{"formula": "Ba2MgB2O6", "sg": "R-3m", "xc": "an estimate of Ce³⁺'s light (r2SCAN+U ΔSCF and a learned potential's force constants, scaled to measurement)", "estimated Ce³⁺ 5d→4f emission energy [eV]": 3.67}
{"formula": "Mo17CrN36", "sg": "R3m", "case": "(0001) slab, nonmagnetic calculation", "xc": "r²SCAN", "remark": "may be polar", "surface formation energy [J m⁻²]": 2.07}
{"formula": "CoP", "sg": "Pnma", "case": "(011) surface, sites: 1", "xc": "RPA, on RPBE's structures", "RPA adsorption energy of H [eV]": -0.14, "RPA adsorption energy of O [eV]": 0.44, "RPA adsorption energy of H relative to that of O [eV]": -0.58}
{"formula": "brookite titanium dioxide", "xc": "an optimally tuned hybrid (PBE-based)", "computed band gap indirectness (E_dir − E_g) from the optimally tuned hybrid [eV]": 0.00, "tuned short-range exact-exchange admixture [%]": 21.3, "spread of the Wannier function used for tuning [Å²]": 1.10}
{"formula": "ordered AgCd0.5Zn0.5", "sg": "P4/mmm", "case": "(102) slab", "xc": "r²SCAN", "surface formation energy [J m⁻²]": 0.88}
{"formula": "dipotassium molybdate", "sg": "C2/m", "xc": "r²SCAN", "heat of formation [eV atom⁻¹]": -2.28, "experiment": "formation enthalpy = -1499 kJ/mol (monoclinic)"}
{"formula": "Ta3SiC2", "sg": "P6_3/mmc", "case": "Ne_i defect", "xc": "r²SCAN", "excess volume of the cell with one added Ne atom over the pristine cell [Å³]": 11.2, "change in total magnetic moment of the cell on adding one Ne atom [μ_B]": 0.00}
{"formula": "Nb2CBi2", "sg": "R-3m", "xc": "r2SCAN+D4", "ρ_calc [g/cm^3]": 9.73, "D(E_F) [per eV per atom]": 0.46}
{"formula": "VTi4C5", "sg": "I4/mmm", "case": "(001) slab", "xc": "r²SCAN", "remark": "on the first side of (001), O next to Ti, H to C", "r2SCAN dissociative adsorption energy of H2O (adjacent fragments) [eV]": -0.39}
{"formula": "SnGa4O8", "sg": "C2/m", "xc": "HSE", "computed lowest direct bandgap [eV]": 4.10, "computed band gap including spin-orbit coupling [eV]": 4.06, "ρ_calc [g/cm^3]": 5.81, "energy relative to competing phases [meV per atom]": 2}
{"formula": "La2Pb2O7", "sg": "Fd-3m", "xc": "HSE", "computed E_g [eV]": 2.14}
{"formula": "YAsTe", "sg": "Pnma", "xc": "r²SCAN", "heat of formation [eV atom⁻¹]": -1.36}
{"formula": "InBi3S6", "sg": "P2_1/m", "case": "nonmagnetic calculation", "xc": "r2SCAN+rVV10", "heat of formation [eV atom⁻¹]": -0.52}
{"formula": "Y4Ge3", "sg": "I-43d", "xc": "r2SCAN+rVV10", "ρ_calc [g/cm^3]": 5.56, "energy relative to competing phases [meV per atom]": -31, "energy of cohesion [eV atom⁻¹]": 5.25, "D(E_F) [per eV per atom]": 0.06}
{"formula": "Ni15CoSi8O32", "sg": "C2/m", "xc": "r2SCAN+U", "elastic shear modulus [GPa]": 109, "modulus of elasticity [GPa]": 281}
{"formula": "Al3Fe7", "sg": "C2/m", "case": "(100) slab", "xc": "r²SCAN", "surface formation energy [J m⁻²]": 2.22}
{"formula": "V8InCa7O16", "sg": "C2", "xc": "HSE", "heat of formation [eV atom⁻¹]": -2.57}
{"formula": "cadmium chromate", "sg": "I4_1/a", "xc": "r²SCAN", "remark": "no self-trapped carrier was found", "self-trapping energy of the electron polaron [eV]": 0.00}
{"formula": "Sm2ZrS5", "sg": "Pnma", "xc": "r2SCAN+rVV10", "remark": "4f moments left out", "net magnetic moment μ [μ_B/atom]": 0.00}
{"formula": "KSbO2", "sg": "C2/c", "xc": "r2SCAN+rVV10", "mean atomic volume [Å3/atom]": 18.1}
{"formula": "Ba3Sn5", "sg": "Cmcm", "xc": "r²SCAN", "elastic shear modulus [GPa]": 20, "modulus of elasticity [GPa]": 50}
{"formula": "Co2ZrSi2", "sg": "I4/mmm", "case": "(001) slab, nonmagnetic calculation", "xc": "r²SCAN", "surface formation energy [J m⁻²]": 2.18}
{"formula": "Rb2AlF5", "sg": "Pnma", "xc": "r²SCAN", "mean atomic volume [Å3/atom]": 15.3}
{"formula": "LuNaO2", "sg": "R-3m", "xc": "r2SCAN+rVV10", "heat of formation [eV atom⁻¹]": -3.11}